Computed values

| compound | symmetry | system | theory | remark | result |
|---|---|---|---|---|---|
| SiI3* → SiI2* + I* on Si-terminated HfSi(210) (b < c < a) | - | - | RPBE//rev-vdW-DF2 | an adsorbate has partly split; further bonds break past the saddle | activation barrier from the adsorbed reactant 0.00 eV |
| COH* → OH* + C* on Al/Ru-terminated RuAl(110) | - | - | optB88-vdW//rev-vdW-DF2 | the same calculation in rev-vdW-DF2 missed its lab check | activation barrier from the adsorbed reactant 0.80 eV |
| clean Ag(111) surface after uptake of 20.8 H atoms/nm² | - | 0.86 nm² surface cell | rev-vdW-DF2//r2SCAN+rVV10 | a rebuilt layer, which a real surface needn't reach; r2SCAN+rVV10 missed its lab check on level shifts | work function 4.83 eV; change in work function from the unmodified surface 0.09 eV |
| reaction of Rh(CH2CHCH2)3 with PH3 to form Rh(CH2CHCH2)2(PH2) and CH3CHCH2 in the gas phase | - | - | r2SCAN-D4//ωB97X-D3(BJ) | the same calculation in ωB97M-V missed its lab check on activation energies | activation enthalpy at 298 K (from separated reactants, singlet path) 13.6 kJ/mol |
| an extra Co atom in amorphous SiOₓ with x = 1.5 | - | mean over cells' lowest sites | HSE06 on r2SCAN geometries | not checked against measurements; the glass is a bond-switching model | transition level above valence band (0/-1) 2.70 eV |
| vacancy on the C site near the interface of SiO2 on the polar faces of 4H-polytype SiC, model 3 | - | interface 1: SiO2 on Si-face 4H-SiC(0001), depth in SiC: 1.2 Å, nearest neighbors of site: 4 Si | HISS | one site in one model; not converged with the cell's size; the same calculation in HSE06 missed its lab check | effective correlation energy U (charge -1) 0.08 eV |
| alpha-Al2O3 | - | Ir_Al, charge -1, spin 1/2, about C1 symmetry, nucleus: O with 3 Al at 1.82 to 2.01 Å and 1 Ir at 2.08 Å, 2.08 Å from the atom with the most spin | PBEsol on HSE06 geometries | - | isotropic ¹⁷O hyperfine coupling a -8.97 MHz; axial ¹⁷O hyperfine coupling b (A∥ = a + 2b) -2.01 MHz; quadrupole coupling eQVzz/h of ¹⁷O 2.94 MHz; net spin on the atom (in its Voronoi cell) 0.009 electrons |
| Mo3Al | Pm-3n | Cr3Si-type structure, in shear on (011) along [100], other stresses relaxed | DFT (r2SCAN) | - | distance between the Mo-Al neighbours that the load stretches most (at 0% shear strain) 2.765 Å; distance between the Mo-Al neighbours that the load stretches most (at 1.4% shear strain) 2.774 Å; distance between the Mo-Al neighbours that the load stretches most (at 3.5% shear strain) 2.789 Å; distance between the Mo-Al neighbours that the load stretches most (at 7% shear strain) 2.816 Å; distance between the Mo-Al neighbours that the load stretches most (at 10.5% shear strain) 2.844 Å; distance between the Mo-Al neighbours that the load stretches most (at 14% shear strain) 2.875 Å |
| InGaZnO4 (amorphous, quench rate = 3 K/ps) | - | O atom (neighbours Ga at 1.81 Å (which has 4 O), Ga at 1.82 Å (4 O), Zn at 2.01 Å (5 O)), no defects, quench #6, broadening = 1 eV, energy calibrated to expt. ZnO peak | r2SCAN with a full core hole | such values missed their lab check; a learned potential made the glass | onset of the O K-edge absorption (where the cross-section reaches 0.25 Mb) 532.56 eV; centroid of the O K-edge absorption (over 528 to 548 eV) 538.99 eV; peak energy of the O K-edge absorption (1st of 2 peaks) 535.4 eV; peak energy of the O K-edge absorption (2nd of 2 peaks) 543.5 eV |
| amorphous Si3N4 with 4.3 F and 4.3 NH per nm² | - | etch step H(g) → H (on the site's neighbour N), with the surface's Si-N parted (the first reaction of H• near the Si-N back bond of (*N)2SiF2; once the site has reacted with 1 HF), near the site: one N that starts bonded to Si at 1.72, Si at 1.74 and Si at 1.77 Å, 1.16 nm² cell | transition-state theory on r2SCAN+rVV10 | this method missed its lab check on barriers; another bond may react more easily; its edge-sharing tetrahedra may be unusually reactive; one patch of a glass that a learned potential made; one site of one small amorphous model; semilocal DFT tends to lower or remove radicals' barriers; the surface is metastable, as it has a lower form | log10 of the rate of crossing the barrier in s⁻¹ (from the gas at 1 Torr, per free site, 25 °C) -3.7; log10 of the rate of crossing the barrier in s⁻¹ (from the gas at 1 Torr, per free site, 250 °C) 0.0; log10 of the rate of crossing the barrier in s⁻¹ (from the gas at 1 Torr, per free site, 600 °C) 1.9 |
| alpha-quartz SiO2 | P3221 | interstitial F, net spin 0 μB at charge +1 and 1 μB at charge 0, in a metastable form at charge +1 | DD-r2SCAN | the same atoms are lower as another defect; such values missed their lab check | relaxation energy (charge 0, from the geometry of charge +1) 6.20 eV |
| Mo2N | I41/amd | Sb_i | DFT (r2SCAN) | - | Bader charge of Sb -0.28 e; magnetic moment of Sb 0 μB; relaxation volume 27.8 Å³; shortest Sb-Mo distance 2.44 Å; shortest Sb-N distance 2.84 Å |
| product complex of the gas-phase ligand exchange Ti(N(CH3)2)2Cl2 + SiH2Cl2 → Ti(N(CH3)2)Cl3 + SiH2ClN(CH3)2 | - | spin multiplicity 1 | PBE0-D3(BJ)//ωB97X-D3(BJ) | not checked against measurements | enthalpy at 298 K relative to the separated reactants -54.7 kJ/mol |
| clean InP(110) surface | - | neutral Ga atom on In's site, 1.47 nm² surface cell | r2SCAN+rVV10 | - | mean length of the Ga atom's bonds to the host (in the top atomic layer) 2.34 Å; mean length of the Ga atom's bonds to the host (in the second atomic layer) 2.40 Å; mean length of the Ga atom's bonds to the host (in the third atomic layer) 2.40 Å; mean length of the Ga atom's bonds to the host (in the fourth atomic layer) 2.40 Å; mean length of the Ga atom's bonds to the host (in the sixth atomic layer) 2.40 Å |
| bixbyite In2O3 | - | C_O–Ga_In, charge +4, C1 symmetry, local vibrational mode: the 3rd highest of 3 found about its light atoms, mainly a stretch of Ga-C | DFT (r2SCAN) | the defect has a further local mode, which wasn't calculated | share of the mode's kinetic energy (on an O 1.27 Å from the defect's C, the higher in share of 2 such) 0.35; share of the mode's kinetic energy (on an O 1.27 Å from the defect's C, the lower in share of 2 such) 0.34; share of the mode's kinetic energy (on the defect's C) 0.29; share of the mode's kinetic energy (on a Ga 1.91 Å from the defect's C) 0.03; angle of the motion from a ⟨100⟩ direction (for the defect's C) 15 degrees |
| CuInP2Se6 monolayer isostructural with monolayer CuInP2S6 | - | initially polar structure relaxed under +1% biaxial strain, P pointing up | DFT (LDA) | not checked against measurements | lattice constant 6.366 Å; thickness between its outer atomic planes 3.43 Å; out-of-plane 2D polarization (positive upward) 2.73 pC/m; electrostatic potential step (vacuum above minus below) 0.308 V; mean in-plane 2D stress (positive if tensile) 0.89 N/m |
| amorphous InGaZnO_x (In/Ga/Zn molar ratio 1/3/6) | - | O atom (bonded to 4 Zn; 3.71 Å from the defect) at an O vacancy (charge +2; the missing O was bonded to 2 Ga and 1 Zn; nearest metals Ga at 1.6 Å, Ga at 2.0 Å, Zn at 2.4 Å, Ga at 3.3 Å and Zn at 3.3 Å) | LAK on r2SCAN geometries | such values missed their lab check; a learned potential made the glass; includes a lasting rearrangement of the glass | quadrupole coupling C_Q of ¹⁷O 1.84 MHz |
| beryllium-doped TiO2 anatase (1 Be in place of titanium and 1 vacant oxygen site in 16 formula units) | - | most stable of the configurations tested, unstressed, P1 space group, axes in the ideal anatase setting with a ≤ b | r2SCAN+rVV10 | this method missed its lab check; the cell is polar, so this may be a frozen ferroelectric's response | soft-mode share of the ionic permittivity along b 0.38 |
| H at an interstitial site in amorphous In-Sn-Zn oxide (In:Sn:Zn = 4:1:1 at. ratio) | - | sample #4, 150 atoms | DFT (r2SCAN) | a learned potential made the glass; not checked against measurements; the RPA puts such levels lower in energy | transition level below conduction band (+1/-1, between each charge's most stable site, counting only the hydride at -1) -1.50 eV |
| Hf2Si2O5N2 in the amorphous state | - | reaction Si-N + H2 → Si-H + H-N of one molecule with one Si-N bond, at one 1.78 Å bond picked for a low product, with the attacked Si bonded to 3 O and 1 N, and the leaving N to 3 Si at angles of 116° and 120° to the bond, in the product | r2SCAN+rVV10 | a learned potential made the glass | Bader charge of the attacked Si 3.11 e; Bader charge of the leaving N -2.03 e; Bader charge of the molecule's attacking H -0.66 e; Bader charge of the transferred H 0.50 e |
| amorphous In-Ga-Zn oxide (In:Ga:Zn = 3:2:1) | - | In atom (bonded to 5 O; 2.74 Å from the defect) at interstitial H (charge -1; as a hydroxyl; nearest metals Zn at 2.4 Å, Zn at 2.6 Å, Ga at 2.7 Å, In at 2.7 Å and In at 3.0 Å) | HSE06 on r2SCAN geometries | such values missed their lab check, which had only other elements; a learned potential made the glass; metals trap two of the electrons, and in HSE06 such forms are almost never as stable as charge +1; includes a lasting rearrangement of the glass; the sign means little, as η is near 1 | quadrupole coupling C_Q of ¹¹⁵In -114 MHz |
| second transition state in the aqueous cleavage of the Si-C bond of Si(OH)3-CF3 (a cluster model of a low-k film, as made or after a plasma) by F⁻ | - | 3 further explicit waters, etchant at 1 mol/L, associative path; at this point: Si-C breaks and H transfer | B3LYP-D4/C-PCM | - | Si-C distance (bond to the leaving group) 2.942 Å; magnitude of the imaginary frequency 120 cm-1 |
| amorphous Y2O3 | - | reaction Y-O + HCl → Y-Cl + H-O of one molecule with one Y-O bond, lowest found in a search over such bonds | r2SCAN on r2SCAN+rVV10 geometries | the same calculation in r2SCAN+rVV10 missed its lab check on reaction energies; a learned potential made the glass; the search is unsure in glasses with a metal; the attacked bond doesn't fully break; includes a lasting rearrangement of the glass; includes a settling of the glass itself | reaction energy (from the free gas and the empty glass, negative if favourable) -1.93 eV |
| GaAs | - | S_As–V_As, net magnetization 0 μB (q = +2), 1 μB (q = +1) | DFT (r2SCAN) | one charge is never the lowest (negative U); the pair isn't bound at some charges | mass-weighted displacement ΔQ between the charge states (+2/+1) 8.89 amu^½ Å; largest displacement of an atom between the charge states (+2/+1) 0.80 Å |
| amorphous gallium zinc oxide with an atomic Ga:Zn ratio of 1:5 | - | O atom (neighbours Ga at 1.87 Å (which has 4 O), Ga at 1.90 Å (4 O), Ga at 1.92 Å (4 O)), no defects, quench #7, broadening = 1 eV, energy calibrated to expt. ZnO peak | LAK with a full core hole on r2SCAN geometries | such values missed their lab check; a learned potential made the glass | onset of the O K-edge absorption (where the cross-section reaches 0.25 Mb) 532.56 eV; centroid of the O K-edge absorption (over 528 to 548 eV) 538.76 eV; peak energy of the O K-edge absorption (1st of 3 peaks) 534.3 eV; peak energy of the O K-edge absorption (2nd of 3 peaks) 539.0 eV; peak energy of the O K-edge absorption (3rd of 3 peaks) 544.0 eV |
| the gas-phase silylation Rh(Me-amd)(CO)2 + Si2H6 → Rh(SiH3)(CO)2 + SiH3N(C(CH3)(NCH3))(CH3) | - | Me-amd: N,N'-dimethylacetamidinate | transition-state theory with Eckart tunneling on PBE0-D3(BJ)//ωB97X-D3(BJ) | not checked against measurements; another path may be far faster | log10 of the rate constant in cm³ molecule⁻¹ s⁻¹ (100 °C, high-pressure limit) -20.7; log10 of the rate constant in cm³ molecule⁻¹ s⁻¹ (200 °C, high-pressure limit) -19.5; log10 of the rate constant in cm³ molecule⁻¹ s⁻¹ (300 °C, high-pressure limit) -18.7; log10 of the rate constant in cm³ molecule⁻¹ s⁻¹ (400 °C, high-pressure limit) -18.1 |
| monoclinic Ga2O3 | - | vanadium-for-Ga substitution, Ga site type: 4 × O at mean 1.84 Å, spin polarization 0 μB at q = +2 and 1 μB at q = +1, metastable minimum used for q = +1 | HISS | the host also self-traps holes; such values missed their lab check | vertical emission energy if radiative (hole capture at charge +1) 0.70 eV; vertical photoionization energy (hole release from charge +2) 3.59 eV |
| amorphous InGaZnO_x (In/Ga/Zn molar ratio 4/1/1) | - | O atom (bonded to 4 In; 2.53 Å from the defect) at interstitial H (charge -1; as H on metal; nearest metals In at 1.8 Å, Zn at 2.0 Å, In at 2.6 Å, Ga at 3.0 Å and Ga at 3.2 Å) | LAK on r2SCAN geometries | such values missed their lab check; a learned potential made the glass; usually not the lowest form at this charge | quadrupole coupling C_Q of ¹⁷O 1.81 MHz |
| amorphous InGaZnO_x (In/Ga/Zn molar ratio 2/1/2) | - | Ga atom (neighbours O at 1.81, 1.83 and 1.91 Å; H at 1.52 Å; nearest metal In at 3.01 Å; 1.52 Å from the defect) at an O vacancy with one H 3.5 Å away (charge -1; as H on metal; the missing O was bonded to 1 In, 1 Ga and 1 Zn; the metals nearest to the vacant site are Zn at 1.7 Å, In at 1.9 Å, In at 2.4 Å, Zn at 3.3 Å and In at 3.4 Å) | HSE06 on r2SCAN geometries | such values missed their lab check; a learned potential made the glass; it may ionize in a larger cell; metals trap two of the electrons, and in HSE06 such forms are almost never as stable as charge +1; the sign means little, as η is near 1 | quadrupole coupling C_Q of ⁷¹Ga 25.7 MHz; field-gradient asymmetry η 0.95 |
| HfSiO4 | I41/amd | Co_Hf, net magnetization 4 μB (q = -1), 3 μB (q = -2) | HISS | such values missed their lab check | relaxation energy (charge -1, from the geometry of charge -2) 1.09 eV; Huang Rhys factor (charge -1, from the geometry of charge -2) 24; effective phonon energy (charge -1, along the -1/-2 configuration coordinate) 38 meV; relaxation energy (charge -2, from the geometry of charge -1) 1.10 eV; Huang Rhys factor (charge -2, from the geometry of charge -1) 27; effective phonon energy (charge -2, along the -1/-2 configuration coordinate) 33 meV |
| orthorhombic (Pca2_1) Hf0.5Zr0.5O2(001) ferroelectric capacitor with W(110) electrodes at zero bias | - | monodomain film of 8 cation planes, chemically ordered, abrupt contacts, mismatch taken up by straining the bcc W, cubic fluorite as the zero of P, top interface decorated with 1/2 extra F per cation in the topmost plane | RPBE on r2SCAN+rVV10 geometries | not checked against measurements | difference between the polarities in the two interfaces' mean electron barrier (polarized up minus down) 0.17 eV |
| the reactant complex of the gas-phase protolysis Al(CH3)2Cl + CH3SH → Al(CH3S)(CH3)2 + HCl | - | singlet | PW6B95-D3(BJ)//ωB97X-D3(BJ) | not checked against measurements | enthalpy at 298 K relative to the separated reactants -70.2 kJ/mol |